MPB, on r2SCAN with the gap of HSE06 gives tetragonal Ba5Bi2O2 (P4/mmm, No. 123) (remark: the shortest wavelength that was tried) a shortest wavelength at which a waveguide's dispersion is anomalous of 1900 nm. MPB, on r2SCAN with the gap of G₀W₀@r2SCAN gives Ba3SiO5 (I4/mcm) (gap: G0W0) a shortest wavelength at which a waveguide's dispersion is anomalous of 569 nm.